{"compound": "Ti at the Σ13 (431)[-111] STGB in fcc Cu", "system": "solute on the Cu site 1.6 Å away from the interface plane, boundary area of 0.98 nm² per solute atom", "method": "r2SCAN", "remark": "this method missed its lab check", "energy change on moving the solute from a substitutional site in bulk Cu to the segregation site [eV]": -0.42}